Computed values

Nb3WB4 (space group Cm) was studied in PBEsol, where its near-Fermi-level density of states (DOS, window half-width ≈ 0.2 eV) equals 0.285 states/eV per atom, its Hill shear modulus equals 216.1 GPa, its Young's modulus E in the Hill approximation equals 521.9 GPa, its VRH Poisson's ratio equals 0.208, its polycrystalline longitudinal sound velocity equals 7.810 km/s and its aggregate shear-wave velocity V_S equals 4.743 km/s.
full-Heusler ScPd2Sn (+1% uniaxial deformation along [001]) was studied in HSE06, where its near-Fermi-level density of states (DOS, window half-width ≈ 0.2 eV) equals 0.360 states/eV per atom and its mean Fermi velocity ⟨v_F⟩ equals 6.595 10⁵ m/s.
Within HISS, Sc2SnSb (space group R-3m) (keeping the Sc2SnAs lattice) is found to have a near-Fermi-level density of states (DOS, window half-width ≈ 0.2 eV) of 0.266 states/eV per atom and a mean Fermi velocity ⟨v_F⟩ of 7.842 10⁵ m/s.
Ra2ZnSeO6 (space group Fm-3m) (keeping the Ra2ZnTeO6 lattice) was studied in r2SCAN, where its near-Fermi-level density of states (DOS, window half-width ≈ 0.2 eV) equals 0.356 states/eV per atom.
AlInGa2N2As2 (space group Pm) (+3% (001) biaxial strain) was studied in PBEsol+D3(BJ), where its near-Fermi-level density of states (DOS, window half-width ≈ 0.2 eV) equals 0.025 states/eV per atom.
Within r2SCAN, In3Al2N2As3 (space group R3m) (keeping the In3Al2N2P3 lattice) is found to have a near-Fermi-level density of states (DOS, window half-width ≈ 0.2 eV) of 0.062 states/eV per atom.
V4Pd (space group I4/mmm) was studied in BLYP, where its near-Fermi-level density of states (DOS, window half-width ≈ 0.2 eV) equals 1.292 states/eV per atom.
L12 PtNi3 (space group Pm-3m) (+1.5% (001) biaxial strain) was studied in LDA, where its near-Fermi-level density of states (DOS, window half-width ≈ 0.2 eV) equals 1.708 states/eV per atom, its mean Fermi velocity ⟨v_F⟩ equals 2.485 10⁵ m/s, its spin polarisation near the Fermi level equals -63.06 % and its highest spin moment of any atom equals 0.712 Bohr magnetons.